PBEsol+DMFT run on W2VS5Te (space group Cm) finished: maximum long-time d-shell magnetic moment in the paramagnetic phase = 0.435 μB, largest instantaneous d-shell magnetic moment = 1.837 μB, ratio of the quasiparticle effective mass to the band mass = 1.311
PBEsol+DMFT run on WVTe4 (space group R3m) finished: maximum long-time d-shell magnetic moment in the paramagnetic phase = 0.783 μB, largest instantaneous d-shell magnetic moment = 2.010 μB, ratio of the quasiparticle effective mass to the band mass = 1.715
PBEsol+DMFT run on CrGaV2O8 (space group C2/m) finished: maximum long-time d-shell magnetic moment in the paramagnetic phase = 2.891 μB, largest instantaneous d-shell magnetic moment = 3.050 μB
PBEsol+DMFT run on TiN (space group P6_3/mmc) finished: maximum long-time d-shell magnetic moment in the paramagnetic phase = 0.081 μB, largest instantaneous d-shell magnetic moment = 1.435 μB, ratio of the quasiparticle effective mass to the band mass = 1.174